Computed values

Sc<sub>2</sub>RuIr (Fm-3m) / HSE06 / volume: 16 Å^3/atom
Ga5NPAs3 (Imm2) / r²SCAN / electron effective mass m*: 0.06 m₀
antiperovskite Sr<sub>3</sub>GeO (Pnma), +1.2% uniaxial strain along [010] / evGW0@r2SCAN (remark: doubtful: the k-mesh, or the interpolation on it, may be too coarse) / computed band gap: 0.8 eV
Ta<sub>2</sub>MoO<sub>8</sub> (Cmm2), +2.4% biaxial strain in the (100) plane / r²SCAN / computed band gap: 1.5 eV
KVSe<sub>2</sub>O<sub>8</sub> (C2/m) / r²SCAN / average nearest-neighbor distance at the 4-coordinate Se site: 1.658 Å
Li<sub>2</sub>CaGe (Fm-3m) / vdW-DF-C09 / density of states within about 0.2 eV of the Fermi energy: 0.073 states/eV per atom / isotropic shear modulus μ (Hill approximation): 34.74 GPa / polycrystalline Young's modulus (Hill): 81.65 GPa / elastic modulus C<sub>11</sub>: 74.87 GPa / elastic modulus C<sub>12</sub>: 25.37 GPa / elastic modulus C<sub>44</sub>: 43.61 GPa
Ag2Se (P-3m1) / LDA / density of states within about 0.2 eV of the Fermi energy: 0.296 states/eV per atom
Tm2PdPtBi2 (P-4m2) / HSE06 / spin polarization around the Fermi energy: -83.87 % / maximum atom-resolved spin moment: 1.974 μ_B
PdPt (Cmmm) / PBEsol (remark: doubtful: the cells may differ in a second way, such as a distortion that only some of them made, so their differences needn't come from the stated change) / density of states within about 0.2 eV of the Fermi energy: 1.275 states/eV per atom
Rb<sub>3</sub>VCO<sub>8</sub> (Cm) / HSE06 / computed smallest direct gap: 4.276 eV
CoAs<sub>2</sub>O<sub>6</sub> (P-31m) / WC (remark: doubtful: it includes the strain energy of another functional's geometry) / formation energy from the elements: -1.0 eV atom⁻¹
ReCl<sub>6</sub> (P-31m), +2% biaxial strain in the (0001) plane / TASK / density of states within about 0.2 eV of the Fermi energy: 0.523 states/eV per atom / spin polarization around the Fermi energy: 100 % / maximum atom-resolved spin moment: 1.126 μ_B
MgGa2SiN4 (I-42m) / HSE06 / computed smallest direct gap: 4.400 eV
C<sub>3</sub>H<sub>5</sub>N<sub>3</sub>O<sub>8</sub> (Cmc2<sub>1</sub>) / HISS / computed band gap: 6.3 eV
ordered Cd<sub>0.75</sub>Hg<sub>0.25</sub>Te (Pmm2) / HSE06 / formation energy from the elements: -0.5 eV atom⁻¹
Cu<sub>2</sub>Ni<sub>3</sub>Sn<sub>2</sub> (C2/m), +0.75% biaxial strain in the (001) plane / PBEsol / density of states within about 0.2 eV of the Fermi energy: 0.609 states/eV per atom / ΔE vs. the undeformed cell: 0.774 meV atom⁻¹ / mean in-plane stress σ<sub>∥</sub> (positive = tensile): 1.155 GPa
MnGa<sub>4</sub> (Im-3m), +2% biaxial strain in the (110) plane, other dimensions held / PBEsol+DMFT (remark: not the ground state) / maximum long-time d-shell magnetic moment in the paramagnetic phase: 0.690 μ_B / maximum equal-time d-shell moment: 2.013 μ_B / quasi-particle mass in units of the bare band mass: 1.705
HfNb<sub>2</sub>CrC<sub>4</sub> (C2/m) / HSE06 / computed band gap: 0.0 eV
LaNiO2 (P4/mmm), at 10 GPa / HSEsol / volume: 12 Å^3/atom
2H-AgGaO2 (P63/mmc) / r²SCAN / computed smallest direct gap: 2.292 eV; vs experimental value: AgGaO2 (β, Pna21): band gap = 2.1 eV
Ni2PdCuIn8 (P422) / PBEsol / formation energy from the elements: -0.2 eV atom⁻¹
Hf<sub>2</sub>TaW<sub>6</sub> (C2/m) / PBEsol / bulk modulus: 244 GPa
Ba<sub>2</sub>AsH (P4/nmm) / r2SCANh / computed smallest direct gap: 1.459 eV
CuFeBi (P4/nmm), +1.6% uniaxial strain along [001] / HSE06 / density of states within about 0.2 eV of the Fermi energy: 0.263 states/eV per atom / spin polarization around the Fermi energy: 2.16 % / maximum atom-resolved spin moment: 3.101 μ_B